Task: estimate the r²SCAN+D4 result for selenium-site arsenic (As_{Se}) in a sheet of H2S2SeTh2 (1 in 4).
Answer: electron affinity (EA) 6.91 eV

Task: estimate the r2SCAN meta-GGA result for the (010) surface of ordered Ge0.75Si0.25 [Pmm2] (19.5 Å film, hydrogen-capped).
Answer: electron affinity (EA) 3.73 eV

Task: estimate the r2SCAN meta-GGA result for the (100) surface of NNbO3Zr [P2_1] (10.0 Å film).
Answer: electron affinity (EA) 4.26 eV

Q: What does MGGAC give for a sheet of BiGeScTe4 [R3m] (1 layer) (remark: doubtful)?
A: The electron affinity (EA) is 5.16 eV.

Task: estimate the r2SCAN meta-GGA result for the (11-20) surface of O6PoPtSr [P312] (8.1 Å film) (remark: doubtful: the cell isn't fully relaxed).
Answer: electron affinity (EA) 5.66 eV

Q: What does SCAN give for the (010) surface of As2Ca [P2_1/m] (5.7 Å film)?
A: The electron affinity (EA) is 3.82 eV.

Task: estimate the vdW-DF3-opt2 result for a (100) film of BaZrN2 (about 10 Å thick, with Pb for the outermost Ba).
Answer: electron affinity (EA) 3.00 eV

Task: estimate the PBEsol+SOC result for the (11-20) surface of DyNaSe2 [R-3m] (4.1 Å film).
Answer: electron affinity (EA) 4.83 eV

Task: estimate the DFT (PBEsol) result for the (010) surface of CaK2S4Sn2 [C2/m] (8.1 Å film).
Answer: electron affinity (EA) 3.23 eV

Q: What does DFT-LDA give for the (110) surface of CsIO3 [Pmn2_1] (15.0 Å film)?
A: The electron affinity (EA) is 2.64 eV.

Task: estimate the DFT-LDA result for a sheet of H2LiN.
Answer: electron affinity (EA) 1.74 eV

Task: estimate the r2SCAN meta-GGA result for the (010) surface of AsLiRb2 [Cmcm] (16.4 Å film).
Answer: electron affinity (EA) 2.21 eV

Q: What does HISS give for a sheet of S2Se2SnZr [Pmn2_1] (3 layers)?
A: The electron affinity (EA) is 6.07 eV.

Task: estimate the DFT (PBEsol) result for the (0001) surface of Ba3C3IrN3 [P6_3/m] (5.7 Å film).
Answer: electron affinity (EA) 1.72 eV

Task: estimate the DFT (PBEsol) result for the (110) surface of Sb2Te3 [Fdd2] (9.5 Å film).
Answer: electron affinity (EA) 4.05 eV

Task: estimate the r2SCAN meta-GGA result for the (100) surface of ordered Cd0.2Hg0.4Zn0.4Se [Imm2] (6.2 Å film).
Answer: electron affinity (EA) 4.26 eV